Relaxed structures from a DFT study of an ordered monolayer of C6H6O (R-OH → RO* + ½ H2, R = phenyl) on bare Ag(111)

They can include metastable forms, forms that only their symmetry keeps from distorting, and reference structures, such as a clean host or a free molecule. Many lattices were held, and may come from another functional. Learned potentials proposed many of the starting structures, and made any amorphous part.

A slab (24 Ag, 12 C, 10 H and 2 O atoms), relaxed in rev-vdW-DF2 with the first 12 atoms held:
48
Lattice="-8.6477 0 0 0 -4.9927 0 0 0 30" pbc="T T F"
Ag -5.765 -3.328 1
Ag -2.882 -3.328 1
Ag 0 -3.328 1
Ag -7.206 -0.832 1
Ag -4.324 -0.832 1
Ag -1.441 -0.832 1
Ag -7.206 -4.161 3.354
Ag -4.324 -4.161 3.354
Ag -1.441 -4.161 3.354
Ag -5.765 -1.664 3.354
Ag -2.883 -1.664 3.354
Ag 0 -1.664 3.354
Ag -7.213 -2.512 5.722
Ag -4.321 -2.506 5.731
Ag -1.44 -2.497 5.726
Ag -8.643 -0.013 5.726
Ag -5.762 -0.003 5.724
Ag -2.885 -0.012 5.732
Ag -5.779 -3.416 8.072
Ag -8.593 -3.317 8.068
Ag -2.951 -3.288 8.058
Ag -1.428 -0.915 8.085
Ag -7.256 -0.824 8.055
Ag -4.257 -0.792 8.072
O -1.502 -4.157 9.612
O -5.726 -1.695 9.607
H -3.024 -2.459 10.937
C -1.613 -4.101 10.968
H -7.293 -3.274 11.032
C -5.883 -1.631 10.958
H -4.505 -4.97 11.192
H -0.223 -0.734 11.308
C -2.465 -3.159 11.57
C -6.753 -2.519 11.615
C -5.181 -0.671 11.705
C -0.885 -4.991 11.775
C -2.593 -3.116 12.957
C -6.913 -2.445 12.997
C -5.35 -0.603 13.087
C -1.025 -4.943 13.162
H -3.261 -2.377 13.405
H -7.591 -3.145 13.49
H -4.801 -4.838 13.65
C -6.213 -1.488 13.74
C -1.877 -4.01 13.759
H -0.462 -0.659 13.774
H -1.986 -3.98 14.846
H -6.339 -1.432 14.824

A slab (24 Ag, 12 C, 10 H and 2 O atoms), relaxed in rev-vdW-DF2 with the first 12 atoms held:
48
Lattice="-1.4413 7.4891 0 -5.7651 0 0 0 0 30" pbc="T T F"
Ag -5.765 1.664 1
Ag -2.882 1.664 1
Ag -4.324 4.161 1
Ag -1.441 4.161 1
Ag -5.765 6.657 1
Ag -2.882 6.657 1
Ag -4.324 0.832 3.354
Ag -1.441 0.832 3.354
Ag -5.765 3.329 3.354
Ag -2.883 3.329 3.354
Ag -4.324 5.825 3.354
Ag -1.441 5.825 3.354
Ag -5.751 0.024 5.704
Ag -2.864 0.032 5.74
Ag -4.311 2.518 5.705
Ag -1.431 2.525 5.721
Ag -5.753 5.025 5.736
Ag -2.862 5.023 5.707
Ag -5.764 1.728 8.026
Ag -4.341 4.207 8.035
Ag -2.881 1.631 8.068
Ag -1.374 4.23 8.06
Ag -5.716 6.663 8.09
Ag -2.901 6.66 8.069
O -2.838 3.389 9.609
O -5.72 0.062 9.663
C -3.039 3.735 10.912
C -5.602 0.223 11.005
H -5.032 2.898 10.991
H -1.096 4.656 11.12
H -5.068 6.832 11.097
H -1.784 1.141 11.218
C -4.256 3.436 11.546
C -2.037 4.412 11.624
C -0.88 0.815 11.741
C -5.873 7.307 11.671
C -4.461 3.808 12.873
C -4.308 0.008 13.046
C -2.252 4.777 12.951
C -0.747 0.998 13.116
H -5.414 3.57 13.35
H -1.472 5.324 13.485
H -4.834 7.172 13.545
C -3.46 4.475 13.584
H -1.56 1.477 13.669
C -5.345 0.598 13.776
H -3.625 4.77 14.624
H -5.24 0.754 14.852

A slab (24 Ag, 12 C, 10 H and 2 O atoms), relaxed in rev-vdW-DF2 with the first 12 atoms held:
48
Lattice="-1.4413 7.4891 0 -5.7651 0 0 0 0 30" pbc="T T F"
Ag -5.765 1.664 1
Ag -2.882 1.664 1
Ag -4.324 4.161 1
Ag -1.441 4.161 1
Ag -5.765 6.657 1
Ag -2.882 6.657 1
Ag -4.324 0.832 3.354
Ag -1.441 0.832 3.354
Ag -5.765 3.329 3.354
Ag -2.883 3.329 3.354
Ag -4.324 5.825 3.354
Ag -1.441 5.825 3.354
Ag -5.74 0.039 5.746
Ag -2.866 0.03 5.689
Ag -4.312 2.542 5.725
Ag -1.414 2.525 5.695
Ag -5.742 5.025 5.718
Ag -2.876 5.021 5.732
Ag -2.859 1.706 8.007
Ag -1.483 4.231 8.011
Ag -2.823 6.733 8.045
Ag -5.735 1.665 8.095
Ag -4.28 4.19 8.112
Ag -5.773 6.713 8.058
O -5.938 3.393 9.649
O -4.261 6.388 9.737
H -2.397 4.348 10.695
H -0.825 0.331 10.756
C -4.264 7.001 10.945
C -6.151 3.593 10.973
C -1.703 0.23 11.407
C -1.611 4.117 11.426
H -6.262 6.343 11.414
H -4.197 2.872 11.561
C -5.393 6.895 11.776
C -5.14 3.306 11.906
C -1.704 0.782 12.686
C -1.809 4.38 12.78
H -0.832 1.339 13.027
H -2.756 4.819 13.105
C -5.382 7.445 13.055
C -5.351 3.569 13.259
C -2.816 0.643 13.521
C -0.796 4.11 13.704
H -6.263 7.327 13.691
H -4.557 3.34 13.975
H -2.804 1.08 14.522
H -0.948 4.323 14.765

A slab (28 Ag, 12 C, 10 H and 2 O atoms), relaxed in rev-vdW-DF2 with the first 14 atoms held:
52
Lattice="-10.089 -2.4964 0 0 -4.9927 0 0 0 30" pbc="T T F"
Ag -7.206 -5.825 1
Ag -4.324 -5.825 1
Ag -8.648 -3.328 1
Ag -5.765 -3.328 1
Ag -2.882 -3.328 1
Ag 0 -3.328 1
Ag -1.441 -0.832 1
Ag -8.648 -6.657 3.354
Ag -7.206 -4.161 3.354
Ag -4.324 -4.161 3.354
Ag -1.441 -4.161 3.354
Ag -5.765 -1.664 3.354
Ag -2.883 -1.664 3.354
Ag 0 -1.664 3.354
Ag -8.676 -5.003 5.713
Ag -5.795 -5.015 5.712
Ag -2.926 -5.012 5.729
Ag -7.248 -2.504 5.715
Ag -4.328 -2.516 5.734
Ag -1.475 -2.52 5.736
Ag -0.027 -0.014 5.717
Ag -5.806 -3.355 8.032
Ag -0.072 -3.375 8.048
Ag -1.459 -0.881 8.038
Ag -7.205 -5.859 8.085
Ag -4.411 -5.877 8.105
Ag -8.654 -3.29 8.071
Ag -2.963 -3.332 8.12
O -8.785 -4.966 9.662
O -2.207 -4.642 9.864
H -4.821 -4.311 10.338
C -2.989 -5.448 10.598
C -4.394 -5.251 10.708
C -8.81 -4.962 11.018
H -0.084 -4.138 11.149
H -7.488 -3.263 11.183
H -1.336 -1.697 11.235
C -2.416 -1.539 11.303
C -5.182 -6.125 11.48
H -6.255 -5.929 11.574
C -9.578 -5.912 11.717
C -8.069 -4.008 11.738
C -3.207 -2.385 12.069
C -4.596 -2.197 12.157
H -2.736 -3.219 12.596
H -5.204 -2.877 12.757
C -9.595 -5.902 13.111
C -8.092 -4.012 13.131
H -0.101 -4.153 13.642
H -7.523 -3.257 13.68
C -8.852 -4.957 13.827
H -8.87 -4.952 14.918

A slab (28 Ag, 12 C, 10 H and 2 O atoms), relaxed in rev-vdW-DF2 with the first 14 atoms held:
52
Lattice="-10.089 -2.4964 0 0 -4.9927 0 0 0 30" pbc="T T F"
Ag -7.206 -5.825 1
Ag -4.324 -5.825 1
Ag -8.648 -3.328 1
Ag -5.765 -3.328 1
Ag -2.882 -3.328 1
Ag 0 -3.328 1
Ag -1.441 -0.832 1
Ag -8.648 -6.657 3.354
Ag -7.206 -4.161 3.354
Ag -4.324 -4.161 3.354
Ag -1.441 -4.161 3.354
Ag -5.765 -1.664 3.354
Ag -2.883 -1.664 3.354
Ag 0 -1.664 3.354
Ag -8.685 -5.011 5.685
Ag -5.773 -5.004 5.728
Ag -7.241 -2.53 5.715
Ag -4.367 -2.507 5.727
Ag -1.478 -2.505 5.711
Ag -0.031 -0.028 5.73
Ag -2.905 -5.007 5.758
Ag -7.253 -5.858 8.009
Ag -0.021 -3.417 8.014
Ag -2.907 -3.344 8.049
Ag -4.412 -5.803 8.103
Ag -8.638 -3.355 8.087
Ag -5.848 -3.372 8.111
Ag -1.524 -0.816 8.106
O -0.095 -1.818 9.654
O -3.607 -2.017 9.867
H -6.228 -1.727 10.285
C -4.384 -2.821 10.602
H -8.756 -6.259 10.707
C -5.796 -2.659 10.673
C -0.148 -2.21 10.953
H -2.716 -3.98 11.313
C -3.804 -3.878 11.344
C -9.431 -5.763 11.416
C -6.586 -3.546 11.427
H -7.671 -3.406 11.469
H -1.651 -0.766 11.479
C -1.017 -1.571 11.853
C -4.597 -4.738 12.093
C -5.993 -4.589 12.133
H -4.124 -5.555 12.646
C -9.498 -6.171 12.747
H -6.609 -5.278 12.714
H -8.878 -7.005 13.089
C -1.076 -1.985 13.183
C -0.276 -3.036 13.64
H -1.759 -1.479 13.871
H -0.332 -3.364 14.68

A slab (28 Ag, 12 C, 10 H and 2 O atoms), relaxed in rev-vdW-DF2 with the first 14 atoms held:
52
Lattice="-5.7651 -4.9927 0 1.4413 -7.4891 0 0 0 30" pbc="T T F"
Ag -4.324 -10.818 1
Ag -2.882 -8.321 1
Ag 0 -8.321 1
Ag -4.324 -5.825 1
Ag -1.441 -5.825 1
Ag -2.882 -3.328 1
Ag 0 -3.328 1
Ag -4.324 -9.153 3.354
Ag -1.441 -9.153 3.354
Ag -2.883 -6.657 3.354
Ag 0 -6.657 3.354
Ag -4.324 -4.161 3.354
Ag -1.441 -4.161 3.354
Ag 0 -1.664 3.354
Ag -2.919 -9.966 5.725
Ag -4.333 -7.467 5.713
Ag -1.461 -7.479 5.721
Ag 1.428 -7.487 5.729
Ag -2.911 -4.994 5.706
Ag -0.024 -4.995 5.708
Ag -1.465 -2.478 5.691
Ag -1.387 -5.752 8.045
Ag -2.896 -3.327 8.03
Ag -0.022 -3.305 8.022
Ag -4.324 -10.757 8.078
Ag -2.924 -8.379 8.104
Ag -0.087 -8.376 8.051
Ag -4.363 -5.806 8.074
O -2.76 -6.634 9.619
O 1.124 -7.368 9.673
C -2.931 -6.312 10.928
H -1.527 -4.671 10.863
C 0.853 -7.217 10.992
H -0.507 -8.895 11.065
H -3.608 -10.502 11.213
H -4.36 -7.893 11.282
C -2.235 -5.227 11.489
C -0.035 -8.092 11.644
C -4.311 -11.169 11.723
C -3.814 -7.055 11.729
C -2.422 -4.895 12.828
C -0.315 -7.923 12.998
C -4.598 -11.011 13.076
C -3.993 -6.713 13.068
H -1.868 -4.053 13.253
H -1.025 -8.596 13.487
H -4.123 -10.198 13.632
C -3.302 -5.633 13.624
H -4.697 -7.286 13.678
C 0.282 -6.887 13.722
H -3.455 -5.364 14.671
H 0.048 -6.75 14.78

A slab (16 Ag, 6 C, 5 H and 1 O atoms), relaxed in rev-vdW-DF2 with the first 8 atoms held:
28
Lattice="-5.7651 0 0 0 -4.9927 0 0 0 30" pbc="T T F"
Ag -2.882 -3.328 1
Ag 0 -3.328 1
Ag -4.324 -0.832 1
Ag -1.441 -0.832 1
Ag -4.324 -4.161 3.354
Ag -1.441 -4.161 3.354
Ag -2.883 -1.664 3.354
Ag 0 -1.664 3.354
Ag -5.755 -4.978 5.729
Ag -2.901 -4.984 5.73
Ag -4.319 -2.484 5.73
Ag -1.437 -2.49 5.706
Ag -1.441 -0.829 8.019
Ag -0.01 -3.358 8.067
Ag -2.829 -3.343 8.077
Ag -4.295 -0.797 8.089
O -4.9 -2.158 9.835
H -2.438 -1.306 10.355
C -4 -2.791 10.606
C -2.695 -2.271 10.808
H -5.34 -4.412 11.12
C -4.353 -3.977 11.297
C -1.816 -2.873 11.715
H -0.829 -2.429 11.863
C -3.473 -4.554 12.206
C -2.201 -4.006 12.428
H -3.778 -0.463 12.744
H -1.519 -4.467 13.146

A slab (16 Ag, 6 C, 5 H and 1 O atoms), relaxed in rev-vdW-DF2 with the first 8 atoms held:
28
Lattice="2.8826 4.9927 0 -2.8826 4.9927 0 0 0 30" pbc="T T F"
Ag 0 1.664 1
Ag -1.441 4.161 1
Ag 1.441 4.161 1
Ag 0 6.657 1
Ag 0 3.329 3.354
Ag -1.441 5.825 3.354
Ag 1.441 5.825 3.354
Ag 0 8.321 3.354
Ag 1.437 2.493 5.696
Ag 0.011 4.993 5.707
Ag 2.872 4.988 5.695
Ag 1.438 7.489 5.682
Ag -0.05 1.635 8.026
Ag -1.447 4.173 7.993
Ag 0.017 6.636 8.027
Ag 1.418 4.163 8.076
O -0.9 7.758 9.841
H -0.527 3.469 10.355
C 1.089 2.038 10.526
C -0.238 2.486 10.739
H -0.409 5.428 10.951
C -1.428 5.786 11.105
C 1.757 6.749 11.538
H 0.75 7.138 11.682
C -2.319 5.081 11.909
C 2.149 5.554 12.134
H -1.991 4.151 12.374
H 1.456 4.993 12.765

A slab (16 Ag, 6 C, 5 H and 1 O atoms), relaxed in rev-vdW-DF2 with the first 8 atoms held:
28
Lattice="-5.7651 0 0 0 -4.9927 0 0 0 30" pbc="T T F"
Ag -2.882 -3.328 1
Ag 0 -3.328 1
Ag -4.324 -0.832 1
Ag -1.441 -0.832 1
Ag -4.324 -4.161 3.354
Ag -1.441 -4.161 3.354
Ag -2.883 -1.664 3.354
Ag 0 -1.664 3.354
Ag -0.001 -4.969 5.749
Ag -4.342 -2.475 5.715
Ag -1.437 -2.483 5.708
Ag -2.878 -0.002 5.72
Ag -2.909 -3.326 8.002
Ag -0.007 -3.36 8.086
Ag -4.293 -0.806 8.093
Ag -1.486 -0.804 8.061
O -0.623 -1.994 9.837
H -3.904 -2.798 10.349
C -5.49 -1.334 10.584
C -4.174 -1.829 10.784
H -1.082 -4.71 11.077
C -0.088 -0.137 11.255
C -3.299 -1.198 11.676
H -2.308 -1.63 11.828
C -4.975 -4.522 12.144
C -3.694 -0.056 12.368
H -5.287 -3.613 12.664
H -3.012 -4.563 13.07
